Calculated properties

1. Mo3Ag in Pm-3n, on the lattice of Mo3Ir: DFT-LDA computed E_g 0.0 eV